Computed values

## BaPbF4 [P4/mmm]
DFT (r2SCAN) results
electronic permittivity: 2.69
lowest optical vibration: 40 cm⁻¹
top vibration frequency: 336 cm⁻¹